With PBE, we obtain for Sb_Te (next to 3 Mo) in WMoTe4 in P-6m2, #187 (1-in-16 replacement) a theoretical widest gap near the Fermi level of 0.625 eV and a theoretical gap between filled and empty levels of 0.000 eV.
Calculations on tin dioxide in P3121, #152 with PBE yield a theoretical widest gap near the Fermi level of 1.904 eV and a theoretical gap between filled and empty levels of 1.904 eV. When SnO2 (tetragonal) is measured, the band gap is 3.6 eV (bulk value).
With HSE06, we obtain for neutral Ga_In (next to 4 As) in In2GaPAs2 in P3m1, #156 (cell size N_atoms = 24) a theoretical widest gap near the Fermi level of 0.282 eV and a theoretical gap between filled and empty levels of 0.282 eV.
Calculations on Zn_Al (site 1 of 5) in InAl5As6 in Cm, #8 (with 6.67% zinc) with PBEsol yield a theoretical widest gap near the Fermi level of 1.315 eV and a theoretical gap between filled and empty levels of 0.000 eV.
With PBE, we obtain for Cu2ZnSnS4 in I-4 a theoretical widest gap near the Fermi level of 0.273 eV and a theoretical gap between filled and empty levels of 0.200 eV.
With optB88-vdW, we obtain for neutral Te_Se in Zn2SeTe in R3m, #160 (cell size N_atoms = 28) a theoretical widest gap near the Fermi level of 0.631 eV and a theoretical gap between filled and empty levels of 0.631 eV. When undoped ZnSe0.5Te0.5 (alloy, F-43m) is measured, the band gap is 2.12 eV.
With PBE, we obtain for neutral Na_i in Na3AlP2 in C2/c, #15 (cell size N_atoms = 24) a theoretical widest gap near the Fermi level of 1.351 eV and a theoretical gap between filled and empty levels of 0.000 eV.
Calculations on neutral O_i in gallium phosphide in R-3m, #166 (cell size N_atoms = 28) with HSE06@PBE yield a theoretical widest gap near the Fermi level of 1.732 eV and a theoretical gap between filled and empty levels of 1.732 eV. Measurements on undoped GaP (phase not stated) find a band gap of 2.25 eV (300 K, thermal band gap).
Calculations on neutral Ge_Ca (site 2 of 2) in calcium orthogermanate in P21/c, #14 (cell size N_atoms = 28) with HSE06 yield a theoretical widest gap near the Fermi level of 4.473 eV and a theoretical gap between filled and empty levels of 4.473 eV.
With PBE, we obtain for a sheet of Bi2OS2 a theoretical widest gap near the Fermi level of 1.048 eV and a theoretical gap between filled and empty levels of 1.048 eV.
With TPSS, we obtain for neutral Li_i in Sb2SSeI2 in Pmn21, #31 (cell size N_atoms = 24) a theoretical widest gap near the Fermi level of 1.452 eV and a theoretical gap between filled and empty levels of 0.000 eV.
With PBE, we obtain for Cu_Zn in ScZnAlO4 in R3m, #160 (ε_biaxial = -3%, strain plane (0001) in the ordered-cell basis, doping level 1/4) a theoretical widest gap near the Fermi level of 2.359 eV and a theoretical gap between filled and empty levels of 0.000 eV.
With PBE, we obtain for neutral Va_O (site 2 of 4) in HfSn2GeO8 in Imm2, #44 (cell size N_atoms = 36) a theoretical widest gap near the Fermi level of 1.258 eV and a theoretical gap between filled and empty levels of 1.258 eV.
Calculations on a sheet of Bi3SbTe6 with HSE06 yield a theoretical widest gap near the Fermi level of 1.221 eV and a theoretical gap between filled and empty levels of 1.221 eV.
Calculations on neutral H_i in low cristobalite (silica) (cell size N_atoms = 24) with B3LYP yield a theoretical widest gap near the Fermi level of 5.174 eV, a theoretical gap between filled and empty levels of 5.174 eV, a net spin moment of the cell of 1 μB and a largest spin moment on one atom of 0.386 μB. In experiments on undoped SiO2 (amorphous, fused silica), the band gap is 9.0 eV (298 K).
With r2SCAN, we obtain for neutral Se_i in Mg3Cd3SeTe5 in P3m1, #156 (cell size N_atoms = 36) a theoretical widest gap near the Fermi level of 1.619 eV and a theoretical gap between filled and empty levels of 1.619 eV.
Calculations on GaAlS3 in P-1 with r2SCAN yield a theoretical widest gap near the Fermi level of 1.258 eV and a theoretical gap between filled and empty levels of 1.258 eV.
With r2SCAN, we obtain for Pb_Al (6-fold site) in Al4SnO8 in C2/m, #12 (with 12.5% lead) a theoretical widest gap near the Fermi level of 1.911 eV and a theoretical gap between filled and empty levels of 0.000 eV.
Calculations on neutral Va_Al in aluminate sodalite Ca4Al6O12S (cell size N_atoms = 46) with PBEsol+D3 yield a theoretical widest gap near the Fermi level of 3.418 eV and a theoretical gap between filled and empty levels of 0.054 eV.
With PBEsol, we obtain for GaBAsSb in R3m, #160 a theoretical widest gap near the Fermi level of 0.774 eV and a theoretical gap between filled and empty levels of 0.774 eV.
With HSE06, we obtain for Mg3ZnO4 in Pm-3m, #221 a theoretical widest gap near the Fermi level of 4.138 eV and a theoretical gap between filled and empty levels of 4.138 eV.
Calculations on α-germanium nitride with PBE+D3(BJ) yield a theoretical widest gap near the Fermi level of 2.324 eV and a theoretical gap between filled and empty levels of 2.324 eV.
With LDA, we obtain for SbNiO3 in R3, #146 a theoretical widest gap near the Fermi level of 0.527 eV and a theoretical gap between filled and empty levels of 0.527 eV.
Calculations on MgZnSe2 in P3m1, #156 with HSE06+D3(BJ) yield a theoretical widest gap near the Fermi level of 2.653 eV and a theoretical gap between filled and empty levels of 2.653 eV.